Calculated properties

Q: What does r²SCAN give for silver segregated at the Cu(111)∥Al-terminated wz-AlN(0001) coincidence interface (most stable site, one solute atom per 0.72 nm², matched at 13:9 surface cells, rotated by 13.9°, AlN strained by -2.2% and -2.2%) (remark: an idealized interface, with no sites tried inside the AlN)?
A: The nearest Cu neighbour distance from the Ag solute is 2.58 angstrom, the nearest Al neighbour distance from the Ag solute is 2.74 angstrom, the nearest N neighbour distance from the Ag solute is 3.20 angstrom, the net Bader charge of the Ag solute is -0.52 e, the Hirshfeld-partitioned magnetic moment of solute Ag is 0.00 μ_B and the V<sub>Vor</sub>(Ag solute) is 13.7 Å³.

Task: estimate the r²SCAN result for Ag at the Σ19(331)[1-10] STGB in fcc Cu (most stable site, one solute atom per 1.11 nm²).
Answer: nearest Cu neighbour distance from the Ag solute 2.46 angstrom, net Bader charge of the Ag solute -0.10 e and V<sub>Vor</sub>(Ag solute) 13.9 Å³